crystal, symmetry, case, method, remark, result
PbHg3S2Se2, Pmm2, Amm2 site ordering, DFT (LDA), -, harmonic average of the effective mass of holes over crystal directions 1.625 m0
SbSe2, C2/m, -1% equibiaxial strain in (001), r²SCAN+D3(BJ), -, harmonic average of the effective mass of holes over crystal directions 0.269 m0; E_strained − E_unstrained 1.506 meV atom⁻¹; mean in-plane stress (negative in compression) -0.887 GPa
InGaSTe, Ima2, at a pressure of 4.5 GPa, TASK, -, harmonic average of the effective mass of holes over crystal directions 0.204 m0
dimercury sulfate (Hg2SO4), P2/c, -, r²SCAN+D3(BJ), -, harmonic average of the effective mass of holes over crystal directions 0.512 m0
Au2ZnSiS3Se, Cm, -, PBEsol+D3(BJ), -, harmonic average of the effective mass of holes over crystal directions 0.466 m0
Ca4Sb2S, I4/mmm, -, DFT (PBEsol), -, harmonic average of the effective mass of holes over crystal directions 0.282 m0
Al5P3As2, C2, -, r²SCAN+D3(BJ), -, harmonic average of the effective mass of holes over crystal directions 0.329 m0
AgH4WNS4, I-4, -, DFT (LDA), -, harmonic average of the effective mass of holes over crystal directions 1.283 m0
Ag2HgBr2I2, P1, -, DFT (r2SCAN), -, harmonic average of the effective mass of holes over crystal directions 0.633 m0; polycrystalline shear modulus in the Voigt-Reuss-Hill approximation 4.10 GPa; Young's modulus E in the Hill approximation 11.21 GPa; Poisson's ratio (Voigt–Reuss–Hill average) 0.368; longitudinal wave velocity of the polycrystalline aggregate 1.873 km s⁻¹
Ag2TlNbO4, I-42m, -, MS-PBEl, -, harmonic average of the effective mass of holes over crystal directions 1.832 m0
SnCl3Br, Pmn21, at 0.5 GPa, r²SCAN+D3(BJ), -, harmonic average of the effective mass of holes over crystal directions 1.792 m0
Si6H22N2O6P2, P21/c, -, TASK, doubtful, harmonic average of the effective mass of holes over crystal directions 4.058 m0